DFT results

intermetallic RhCoHgAl (space group F4̄3m, #216), constrained to the RhCoZnAl lattice / DFT-r2SCAN / elastic Debye temperature θ_D 342.4 K